Q: What does PET-OMat-S (machine-learned potential) give for trigonal ZnMg5Se4Te2 (P3m1) (remark: without LO-TO splitting)?
A: The highest zone-center phonon frequency is 313 cm⁻¹.

Task: estimate the PET-OMAD-S (machine-learned potential) result for tetragonal Nb3Ir2 (P4/mmm) (remark: without LO-TO splitting).
Answer: highest zone-center phonon frequency 222 cm⁻¹

Task: estimate the PET-OMat-S (machine-learned potential) result for orthorhombic TaCoGa2 (Cmcm) (remark: without LO-TO splitting).
Answer: highest zone-center phonon frequency 283 cm⁻¹

Task: estimate the PET-OMat-S (machine-learned potential) result for rhombohedral Ta2Si5C7 (R3m) (remark: without LO-TO splitting).
Answer: highest zone-center phonon frequency 836 cm⁻¹

Task: estimate the DFT-PBEsol result for Si2GeSn (Pmm2) (+4.5% biaxial strain in the (001) plane) (remark: without LO-TO splitting).
Answer: highest zone-center phonon frequency 400 cm⁻¹

Task: estimate the MACE-MPA-0 (machine-learned potential) result for cubic UCo4Al (F-43m) (remark: without LO-TO splitting).
Answer: highest zone-center phonon frequency 317 cm⁻¹

Q: What does DFT-PBEsol give for Fe2Pt3Co7 (C2/m) (remark: without LO-TO splitting)?
A: The highest zone-center phonon frequency is 271 cm⁻¹.

Task: estimate the DFT-PBEsol result for monoclinic Ba3Zn2Sn4 (C2/m) (remark: without LO-TO splitting).
Answer: highest zone-center phonon frequency 206 cm⁻¹